At the rev-vdW-DF2 level, Al/Rh-terminated RhAl(110) with one Al atom 2.2 Å below the surface replaced by Ta (remark: this method missed its lab check on pure metals) shows a substitution energy E_sub (Ta on the Al site, elemental solid reference states) of 1.03 eV and a ΔE_seg (this site minus the equivalent site at 4.3 Å depth) of -0.47 eV.
According to HISS, near-interfacial V_O defect containing 2 added H atoms, a-Al₂O₃ on a-InGaZn₄O₇ (2.2 Å into the a-InGaZn₄O₇ from interface 1) (remark: one site in one model; a lower structure may be missing; the passivant doesn't stay bonded at the defect; includes a wider rearrangement of the stack; not checked against measurements) has a passivation reaction energy at the midgap Fermi level of amorphous InGaZn₄O₇, chemical potential set by H₂ molecules (negative if exothermic) of -2.76 eV.
According to DFT (r2SCAN), cleavage on the (111) plane of ZrC (Fm-3m) (cut between atomic planes 1.36 Å apart, with Zr outermost on one side and C on the other) (remark: the electronic state may change as the cut opens; r2SCAN probably overstates the clean faces' magnetism) has a traction at a rigid opening displacement of 1.05 Å of 58.1 GPa, a traction at a rigid opening displacement of 1.4 Å of 43.4 GPa, a traction at a rigid opening displacement of 1.9 Å of 27.4 GPa, a traction at a rigid opening displacement of 2.6 Å of 4.21 GPa and a traction at a rigid opening displacement of 3.6 Å of 1.77 GPa.
According to DFT (r2SCAN), interstitial C in monoclinic zirconium dioxide (q = +4, point group C1) (remark: the structure may be metastable in r2SCAN) has a mean separation of the defect's carbon atom from 3 neighbouring oxygen atoms of 1.283 Å and a total spin magnetic moment of 0 Bohr magnetons.
At the DD-r2SCAN level, the Si–vacancy pair in cubic diamond (carbon) (lowest formation energy configuration for each q) shows a relaxation volume ΔV_rel of the 0 charge state of 3.4 Å3, a biaxial strain coefficient of the formation energy, (001) plane, tensile strain positive, charge state q = 0 of -176 meV/%, a strain derivative of the defect formation energy for uniaxial stress along [110] (tensile strain positive), charge state 0, minimum over defect orientations of -229 meV/% and a highest slope of formation energy vs. tensile strain among defect orientations, uniaxial stress along [110], charge 0 of 55 meV/%.
At the rev-vdW-DF2 level, F adatom on Ir(111) already carrying 7.8 O atoms/nm² (1.03 nm² surface supercell) shows a q_Bader(ads) of -0.55 e, a change in work function due to adsorption of 0.38 eV and a highest-frequency harmonic mode of the adsorbate of 507 cm⁻¹.
According to HSE06 + Boltzmann transport with a constant mean free path, Zn₄Pd₁₃La₆ (Im-3m) (r²SCAN geometry) (remark: the same calculation in r2SCAN missed its lab check) has an ordinary Hall coefficient R0 in the weak-field limit at 295 K (negative for electron-like carriers) of 1.78 ×10⁻¹⁰ m³/C.
According to harmonic transition-state theory on RPBE//rev-vdW-DF2, Al–F bond cleavage in Al(N(CH₃)₂)2F* to give Al(N(CH₃)₂)2* and F* on the Al-terminated (110) surface of Al₃Ti has a log10 kf(200 °C) in s⁻¹ of 7.8, a log10 kf(300 °C) in s⁻¹ of 8.8, a log10 kf(400 °C) in s⁻¹ of 9.5, a lg(k_rev/s⁻¹) at 300 °C, site-normalised, unit coverages of 11.1 and a log10 of the reactive uptake coefficient per gas-surface collision at T = 300 °C of -0.1.
At the transition-state theory on rev-vdW-DF2//r2SCAN+rVV10 level, the reaction [C2H5O]* + HfCl4 → Cl* + [C2H5O]HfCl3 at a full inhibitor layer of ethanol (bound by EtOH → C2H5O* + ½ H2; 5.4 per nm²), less one molecule per cell, on clean Co(0001) (at a gas pressure of 10 Pa, in a 1.47 nm² simulation cell) (remark: not checked against measurements; other bonds change too; the reference layer relaxed to a lower form; with estimated vibrations) shows an Arrhenius desorption energy E_des of the gaseous product, T = 250 °C of 0.58 eV and a log10 of the rate coefficient for desorption of the gaseous product in s⁻¹ at 250 °C of 12.6.
According to ωB97M-V//r2SCAN+rVV10, the reaction Hf* + 4 F* + 3 HI(g) → Hf vacancy + HfFI3(g) + 3 HF(g) at a top Hf atom (originally bonded to 6 F) on HfF₄(100) facet (surface unit cell of 1.52 nm²) (remark: r2SCAN+rVV10 missed its lab check on which materials etch) has a ΔE_overall per atom removed of 4.70 eV.
At the PW6B95-D3(BJ)//ωB97X-D3(BJ) level, the gas-phase ligand exchange Mo(CH2CHCH2)Cp(CO)2 + Zn(C2H5)2 → Mo(C2H5)Cp(CO)2 + Zn(CH2CHCH2)(C2H5) (remark: not checked against measurements) shows a H(products) − H(reactants) at 298 K of 96.8 kJ/mol.
At the ωB97M-V//ωB97X-D3(BJ) level, the fragmentation of gas-phase NiO(OH)⁺ to OH⁺ and neutral NiO (remark: not checked against measurements; a ground state's spin is unsure) shows a fragmentation energy at 0 K of 5.81 eV.
According to DFT (r2SCAN), an unsupported (0001) film with a thickness of 1.75 nm, made of MoP (molybdenum phosphide) (P-6m2) (11-atomic-layer slab, Mo termination on both surfaces, 300 K, current ∥ [11-20]) (remark: not checked against measurements) has a conductance per unit width in the ballistic limit of 12.5 G₀/nm, an area-normalized ballistic conductance of 0.553 ×10¹⁵ S/m², a per-area ballistic conductance ratio (G/A)/(G/A)_bulk of 0.922 and a bulk-normalized conductivity (CRTA, same τ as bulk) of 0.601.
At the CCSD(T)//ωB97X-D3(BJ) level, the gas-phase ligand exchange Cu(Me-amd) + Al(CH3)3 → Cu(CH3) + Al(Me-amd)(CH3)2 (Me-amd: N,N'-dimethylacetamidinate) (remark: not checked against measurements) shows a H(products) − H(reactants) at 298 K of -116.0 kJ/mol.
At the PBEsol on HSE06 geometries level, a native Si interstitial neighboring a substitutional Sn dopant in c-silicon (charge +1, spin 1/2, about Cs symmetry, nucleus: Si with 6 Si at 2.43 to 2.77 Å and 1 Sn at 2.68 Å, part of the defect and with the most spin) (remark: this charge is never the stable one; the isotropic part lacks core polarization) shows a ²⁹Si Fermi contact term of -48.2 MHz and an A_dip(²⁹Si) (A∥ = A_iso + 2A_dip) of -18.4 MHz.
According to HSE06 on r2SCAN geometries, the metal atom (of those within 4 Å) whose 1s level changes most at interstitial H (charge +1) in non-crystalline Ga-Zn oxide of metal composition Ga:Zn = 1:1 (remark: such values missed their lab check; a learned potential made the glass; some sites include a lasting rearrangement of the glass) has a ⁷¹Ga QCC magnitude (C_Q), avg. of 5 sites where the metal is Ga of 16.4 MHz, a smallest absolute ⁷¹Ga NQCC (C_Q) across 5 sites where that atom is Ga of 4.9 MHz, a max abs(C_Q) of ⁷¹Ga for 5 sites with Ga as that atom of 25.9 MHz and a SD (1σ) of absolute ⁷¹Ga C_Q values (5 Ga sites) of 8.0 MHz.